We ran optB88-vdW//rev-vdW-DF2 on splitting of chemisorbed CH3NH2 into adsorbed CH2NH2 and a hydrogen adatom on Al-terminated Ni2Al3(10-11) (remark: not checked against measurements) and found that its energy change of the surface reaction, each species adsorbed on its own is -0.54 eV. We ran optB88-vdW//rev-vdW-DF2 on the elementary step CH3O* → CH3* + O* at the Al/Ru-terminated (110) surface of RuAl (remark: not checked against measurements) and found that its energy change of the surface reaction, each species adsorbed on its own is -0.57 eV. We ran r²SCAN+rVV10//rev-vdW-DF2 on the reaction CH3OH* → CH3O* + H* on Ru(10-15) precovered with 1.2 DMPD per nm² (1.69 nm² cell, dmpd: 2,4-dimethylpentadienyl) (remark: not checked against measurements) and found that its energy change of the surface reaction, each species adsorbed on its own is -0.84 eV. When the dissociation SiH4* → SiH3* + H* on the mixed Ni/Si-terminated NiSi(111) surface precovered with 1.9 dmap per nm² (1.54 nm² cell, dmap: 1-dimethylamino-2-propoxide) is calculated with RPBE//rev-vdW-DF2 (remark: not checked against measurements; an adsorbed state may be short-lived; the layer rearranges into a lower form than its reference; the layer has a lower arrangement that the search missed), the energy change of the surface reaction, each species adsorbed on its own is -0.78 eV. When splitting of SiCl3OCH(CH3)2* into CH3CH(CH3)O* + SiCl3* on the mixed silicon/titanium-terminated Ti5Si3(0001) surface is calculated with rev-vdW-DF2 (remark: not checked against measurements; the program warned about an electronic state), the energy change of the surface reaction, each species adsorbed on its own is -2.02 eV. We ran rev-vdW-DF2 on the splitting of adsorbed CH3CH2C into adsorbed CH3CHC and one hydrogen adatom on the silicon-terminated (210) face of HfSi (axis lengths b < c < a) (remark: not checked against measurements) and found that its energy change of the surface reaction, each species adsorbed on its own is 0.14 eV. We ran rev-vdW-DF2 on the elementary step H2* → 2 H* on the Al/Rh-terminated (110) surface of RhAl bearing 8.9 preadsorbed CH3 per nm² (1.01 nm² cell) (remark: not checked against measurements) and found that its energy change of the surface reaction, each species adsorbed on its own is -0.17 eV. We ran rev-vdW-DF2 on the reaction NH2N* → NH2* + N* on Pt(111) (remark: not checked against measurements) and found that its energy change of the surface reaction, each species adsorbed on its own is -0.54 eV.